Simulation summary

compound & symmetry & system & functional & calculated energy gap [eV] \\
\hline
YLuO$_{3}$ & No. 156 & +3.6% biaxial strain in the (0001) plane, other dimensions held & HSE06 & 5.3 \\